## HfZrVN₃ [P3m1, #156], on the lattice of HfZrTiN3
PBEsol+DMFT results
calculated band gap: 0.00 eV